Bi₄SeS₅ in C2/m, Cuᵢ by the study of a defect in HSE06 (with r2SCAN+rVV10's lattice and size correction) => defect's deepest level by HSE06, from the nearer band edge 0.41 eV
Ta₄Ir(231) in I4/m by r2SCAN => work function 4.27 eV
CuGeAs₂ in I4̄2d by r2SCAN => net magnetic moment 0.00 μB per atom
TaPt₁₂Ag₃ in P4/mmm by r2SCAN => calculated band gap 0.00 eV
orthorhombic ZnGeN₂(100) in Pna2₁ by r2SCAN => surface energy 1.83 J/m²
RuGa₃ in P4₂/mnm by HSE06 => calculated least direct gap 1.23 eV, calculated band gap with spin-orbit coupling 0.80 eV
BaCu₂Al₃(112̄1) in P6/mmm by r2SCAN+rVV10 => work function 3.32 eV
C3H4O2N2 in C2/c by a fit to the RPA's screening (on r2SCAN's bands) => inverse range of the screening 1.39 Å⁻¹